{"formula": "amorphous NbN with one Nb atom replaced by K", "case": "averaged over sites", "xc": "r²SCAN", "remark": "not checked against measurements; a learned potential made the glass; some hops differ from the host atom's; only 2 sites gave a value; sites were chosen for an easy hop of the host's atom", "solute–vacancy binding energy for an adjacent Nb vacancy (positive = attraction) [eV]": 0.62}